Simulation summary

DFT-r2SCAN gives SnGe2N4 (P21/m, #11) (biaxially strained by -1% in the (100) plane) an energy relative to the unstrained cell of 2.587 meV/atom and a mean in-plane stress, positive in tension of -2.815 GPa.